Simulation summary

1. CaThF6 [Cmmm], element: F, temperature: 800, vacancies: 2: PET-MAD, by classical dynamics (remark: the mean slope of a curved Arrhenius plot) E_a for F diffusion (2% F-site vacancies, uMLIP-MD) 0.28 eV